Computed values

A (110) slab of cubic BAs (space group F-43m, no. 216) (film thickness 5.1 Å) was studied in PBE+D3(BJ), where its work function φ equals 5.5 eV.
Within PBEsol, CdMnS2 (space group R3m) is found to have an a-axis lattice constant of 4.027 angstrom and a c of 19.55 angstrom.